Simulation summary

crystal, case, theory, remark, log10 of the uptake rate ratio of W(110) to TiO₂ at 150 °C, log10 of the uptake rate ratio of W(110) to TiO₂ at 250 °C, log10 of the uptake rate ratio of W(110) to TiO₂ at 350 °C
clean W(110) compared with amorphous TiO₂ with an OH density of 4.1 nm⁻², "initial uptake of TiCl4 with no inhibitor, partial pressure of the precursor: 10 Pa", transition-state theory on r2SCAN+rVV10 (no better than guessing on published processes), "this method missed its lab check on sticking probabilities; first steps on ideal surfaces, not a film's selectivity; one patch of a glass that a learned potential made; this approach missed its lab check on selectivity; uptake on TiO2 may be too high; uptake on W(110) may be too high", 0.0, 0.0, 0.0